| crystal | symmetry | case | theory | computed E_gap [eV] |
|---|---|---|---|---|
| Al3 Ni1 Ru2 | Cmmm | -0.75% isotropic strain within the (001) plane | DFT-PBEsol | 0.00 |